Simulation summary

- amorphous InGaZnO4 (cooled at 270 K/ps), Ga atom (bonded to 5 O; 3.32 Å from the defect) at interstitial H (charge -1; as H on metal; nearest metals Ga at 1.6 Å, Zn at 2.5 Å, Zn at 2.8 Å, Ga at 3.1 Å and Ga at 3.2 Å): DFT (r2SCAN) (remark: such values missed their lab check; a learned potential made the glass; usually not the lowest form at this charge) C_Q(⁷¹Ga) -11.8 MHz, quadrupolar asymmetry 0.71
- a 2-atom Ta cluster on α-cristobalite SiO2(101) with 4.9 F per nm², lowest heaped or upright form: r2SCAN+rVV10 (remark: an atom lies within the surface) smallest Ta-Ta separation within the cluster 2.21 Å, shortest distance to a surface O atom 2.28 Å, net atomic charge summed over the cluster, Bader method 0.77 e, sum of the Hirshfeld spin moments of the cluster atoms 0.2 μB, cluster–support adhesion energy, E_adh (gas-phase cluster fixed in the adsorbed geometry as reference, positive for binding) 0.63 eV